Computed values

TlCdZrF7 (thallium cadmium zirconium fluoride) (space group Cmcm, No. 63), neutral antisite Tl on the Zr sublattice, 40-atom supercell, elemental reference states by PBEsol → formation enthalpy 11.68 eV
InGa6P7 (indium gallium phosphide) (space group P1, No. 1), neutral interstitial In, 28-atom supercell, elemental reference states by PET-OMat-S (machine-learned potential) → formation enthalpy 3.68 eV
GaAl7P7As (space group Cm, No. 8), neutral H interstitial, 32-atom supercell, elemental reference states by vdW-DF3-opt1 (remark: doubtful: it includes the strain energy of another functional's geometry) → formation enthalpy 1.72 eV
Cd5Zn2Se3Te4 (space group P1, No. 1), neutral Te-site vacancy (site 1 of 4), 28-atom supercell, elemental reference states by PBEsol → formation enthalpy 2.55 eV
Pt7Ge (platinum germanide) (space group Fm-3m, No. 225), neutral Pt-site vacancy (next to 2 Ge and 10 Pt), Ge-rich case, periodic cell with 32 atoms by PBEsol → formation enthalpy 0.52 eV
Ag-Cu-In compound Ag12CuIn3 (space group P4/mmm, No. 123), neutral Ag-site vacancy (site 2 of 5), 32-atom supercell, elemental reference states by HSE06 (remark: doubtful: it includes the strain energy of another functional's geometry) → formation enthalpy 0.66 eV
La-Ir-Pt compound LaIr3Pt2 (space group P6/mmm, No. 191), neutral La-site vacancy, 36-atom supercell, elemental reference states by PET-OMAD-S (machine-learned potential) → formation enthalpy 5.53 eV
La7Bi2SbN2 (space group I4/mmm, No. 139), neutral La-site vacancy (site 1 of 3), 24-atom supercell, elemental reference states by r2SCAN → formation enthalpy 0.33 eV
ordered PbS0.25Se0.75 (space group Pmm2, No. 25), neutral Pb-site vacancy (site 1 of 3), 32-atom supercell, elemental reference states by r²SCAN+rVV10 → formation enthalpy 2.76 eV
LaPdNiSb2 (lanthanum palladium nickel antimonide) (space group P4/nmm, No. 129), neutral Pd-site vacancy, 30-atom supercell, elemental reference states by MACE-MPA-0 (machine-learned potential) → formation enthalpy 1.15 eV
Pd-Ag compound PdAg2 (space group Pnma, No. 62), neutral Ag-site vacancy (site 2 of 2), Pd-rich case, periodic cell with 36 atoms by r²SCAN+D3(BJ) (remark: doubtful: it includes the strain energy of another functional's geometry) → formation enthalpy 1.22 eV
La2AgSi2 (lanthanum silver silicide) (space group P4/mbm, No. 127), neutral B interstitial, 30-atom supercell, elemental reference states by MACE-MPA-0 (machine-learned potential) → formation enthalpy 0.90 eV
Y2Sc5InN8 (yttrium scandium indium nitride) (space group P4/mmm, No. 123), neutral Y-site vacancy (site 2 of 2), 32-atom supercell, elemental reference states by r²SCAN+D3(BJ)-ATM → formation enthalpy 9.79 eV
ScRu2Ge2 (space group I4/mmm), neutral Ru vacancy, 25-atom cell, from the pure elements by BEEF-vdW (remark: doubtful: it includes the strain energy of another functional's geometry) → formation enthalpy 0.69 eV
ordered PdSe0.5S1.5 (space group Pc, No. 7), neutral Se-site vacancy, 24-atom supercell, elemental reference states by optB88-vdW → formation enthalpy 1.83 eV
InGaAlP3 (indium gallium aluminum phosphide) (space group Pm, No. 6), neutral In-site vacancy (site 1 of 2), 24-atom supercell, elemental reference states by PBEsol+D3(BJ) (remark: doubtful: it includes the strain energy of another functional's geometry) → formation enthalpy 4.25 eV
MgPb4S5 (magnesium lead sulfide) (space group Immm, No. 71), neutral Pb-site vacancy (site 2 of 2), 30-atom supercell, elemental reference states by rVV10 (remark: doubtful: it includes the strain energy of another functional's geometry) → formation enthalpy 2.12 eV
PdMoP2 (palladium molybdenum phosphide) (space group P6_3/mmc, No. 194), neutral P-site vacancy, 32-atom supercell, elemental reference states by MS0 (remark: doubtful: it includes the strain energy of another functional's geometry) → formation enthalpy 1.70 eV
ordered CuS0.5Te0.5 (space group I-42d, No. 122), neutral S-site vacancy, 32-atom supercell, elemental reference states by SevenNet-l3i5 (machine-learned potential) → formation enthalpy 1.02 eV
YbAl3B4O12 (space group R32), neutral B vacancy (site 2 of 2), 40-atom cell, from the pure elements by HSE06 (remark: doubtful: it includes the strain energy of another functional's geometry) → formation enthalpy 11.11 eV
TaWSe3Te (space group Imm2, No. 44), neutral W-site vacancy, 24-atom supercell, elemental reference states by r²SCAN+rVV10 → formation enthalpy 3.11 eV
VMo2TaS8 (vanadium molybdenum tantalum sulfide) (space group Pmm2, No. 25), neutral Mo-site vacancy (site 1 of 2), 24-atom supercell, elemental reference states by BEEF-vdW (remark: doubtful: it includes the strain energy of another functional's geometry) → formation enthalpy 4.75 eV
Ba-Au-Cu compound Ba2AuCu (space group Amm2, No. 38), neutral Ba-site vacancy (6-fold site), 24-atom supercell, elemental reference states by rev-vdW-DF2 (remark: doubtful: it includes the strain energy of another functional's geometry) → formation enthalpy 1.93 eV
Hf4S5Te3 (space group Pm), neutral Hf vacancy (site 4 of 4), 24-atom cell, from the pure elements by PET-OMAD-S+D3(BJ) (machine-learned potential) → formation enthalpy 5.01 eV
Ba-Au compound BaAu12 (space group C2/m, No. 12), neutral He interstitial, Au-rich case, periodic cell with 26 atoms by PBEsol → formation enthalpy 1.87 eV
NiGe2 (nickel germanide) (space group Fm-3m, No. 225), neutral H interstitial, Ge-rich case, periodic cell with 24 atoms by r2SCAN → formation enthalpy 1.32 eV
LiTiNO (space group Pmmn, No. 59), neutral O-site vacancy, 32-atom supercell, elemental reference states by PBEsol → formation enthalpy 5.51 eV
Nb-Fe-Al compound NbFe8Al3 (space group P3m1, No. 156), neutral Fe-site vacancy (site 4 of 4), 36-atom supercell, elemental reference states by SevenNet-l3i5 (machine-learned potential) → formation enthalpy 1.06 eV
Sr4Au2N (strontium gold nitride) (space group I4/mmm, No. 139), neutral antisite Au on the Sr sublattice (14-fold site), 35-atom supercell, elemental reference states by PET-OMat-S (machine-learned potential) → formation enthalpy 0.55 eV
CuF3 (copper fluoride) (space group Im-3, No. 204), neutral interstitial F, F-rich case, periodic cell with 32 atoms by PET-MAD-S 1.6 (machine-learned potential) (remark: doubtful: the cells may differ in a second way, such as a distortion that only some of them made, so their differences needn't come from the stated change) → formation enthalpy 1.62 eV
Ga7AlAsSb7 (space group R3m, No. 160), neutral antisite Sb on the Ga sublattice (site 6 of 7), 48-atom supercell, elemental reference states by LDA (remark: doubtful: it includes the strain energy of another functional's geometry) → formation enthalpy 1.80 eV
SrB2MnO6 (space group R-3, No. 148), neutral antisite Mn on the Sr sublattice, 40-atom supercell, elemental reference states by rVV10 (remark: doubtful: it includes the strain energy of another functional's geometry) → formation enthalpy 4.82 eV